{"formula": "A-La2O3", "case": "Al_{La}–O_{i} complex, charge -2", "xc": "r2SCAN", "Bader charge of O (mean over 2 atoms 3.5 Å from the defect's centre) [e]": -1.53, "Bader charge of O (mean over 2 atoms 3.7 Å from the defect's centre) [e]": -1.41, "Bader charge of O (mean over 2 atoms 4.2 Å from the defect's centre) [e]": -1.36, "Bader charge of La (mean over 2 atoms 4.4 Å from the defect's centre) [e]": 2.08, "Bader charge of La (mean over 2 atoms 4.5 Å from the defect's centre) [e]": 2.07, "Bader charge of La (one atom 4.7 Å from the defect's centre) [e]": 2.08}
{"formula": "4H-SiC", "sg": "#186", "case": "B_{C}–Ga_{Si} complex, 4H polytype, charge -1, spin 1/2, on the hexagonal site of Si and the quasi-cubic site of C, about Cs symmetry, nucleus: B with 3 Si at 1.91 Å and 1 Ga at 2.12 Å, part of the defect and with the most spin", "xc": "HSE06", "quadrupole coupling eQVzz/h of ¹¹B [MHz]": 2.52, "field-gradient asymmetry η": 0.02, "net spin on the atom (in its Voronoi cell) [electrons]": 0.425, "net s spin on the atom (in its PAW sphere) [electrons]": 0.013, "net p spin on the atom (in its PAW sphere) [electrons]": 0.227}
{"formula": "NbSi2", "sg": "#180", "case": "Pt in solid solution, rich limits set by the pure elements or spontaneous vacancies, ignoring other compounds", "xc": "r2SCAN", "remark": "not checked against measurements", "equilibrium activation energy of diffusion as an interstitial, from its most stable site (Nb-rich) [eV]": 3.81, "equilibrium activation energy of diffusion as an interstitial, from its most stable site (Si-rich) [eV]": 3.54}
{"formula": "Ge-doped MgZnO2 (Pmc2₁), 12.5% Ge_Mg, 2.6×10²¹ cm⁻³", "case": "ordered alloy, periodic array of neutral dopants, at the undoped r2SCAN lattice, no spin-orbit coupling", "xc": "TASK on r2SCAN geometries", "remark": "not checked against measurements; the host is distorted throughout the cell; the valence band edge is ill-defined", "theoretical mean energy of the Ge s level in the gap (above the valence band edge) [eV]": 1.44, "theoretical bottom of the Ge s level in the gap (above the valence band edge) [eV]": 1.21, "theoretical top of the Ge s level in the gap (above the valence band edge) [eV]": 1.55, "filling of the Ge s level in the gap [%]": 100, "share on Ge of the Ge s level in the gap [%]": 31}
{"formula": "PtAl", "sg": "#198", "case": "unsupported (100) film with a thickness of 4.88 nm, made, 40 atomic layers, both faces Al/Pt-terminated and cut 0.92 Å above the next Al/Pt layer, 300 K, current along the more conductive in-plane <100> axis", "xc": "PBEsol on rescaled r2SCAN geometries", "remark": "not checked against measurements", "ballistic conductance per width (Fermi level shifted by -0.2 eV) [G₀/nm]": 19.6, "ballistic conductance per width (Fermi level shifted by -0.1 eV) [G₀/nm]": 14.4, "ballistic conductance per width (Fermi level shifted by +0.1 eV) [G₀/nm]": 10.5, "ballistic conductance per width (Fermi level shifted by +0.2 eV) [G₀/nm]": 11.5}
{"formula": "Cu", "sg": "Fm-3m", "case": "cleavage through a sheet of Ru on Cu sites in the (111) plane, 6.03 Ru per nm² or 1 per 3 primitive cells of the plane, neutral cell, cut between atomic planes 2.06 Å apart", "xc": "r2SCAN", "remark": "not checked against measurements", "relaxed work of separation (both faces together) [J/m²]": 3.28}
{"formula": "Cl adsorbed on clean Ta(110), coverage 13.0 nm⁻²", "case": "0.92 nm² cell", "xc": "r2SCAN+rVV10", "mean Bader charge (added Cl bonded to 3 Ta) [e]": -0.64, "mean Cl-Ta bond length (added Cl bonded to 3 Ta) [Å]": 2.513}
{"formula": "reaction step from Al(CH3)3Cl* and Rh(PF3)2* to Rh(CH3)(PF3)2* and Al(CH3)2Cl* on the Rh(100) facet", "xc": "harmonic transition-state theory on optB88-vdW//rev-vdW-DF2", "remark": "the same calculation in rev-vdW-DF2 missed its lab check on barriers; a bond is so stretched that an adsorbate may be little more than its pieces; only an estimate, as no saddle converged", "log10 of the backward rate constant in s⁻¹ (300 °C, per site at unit coverages)": -1.0}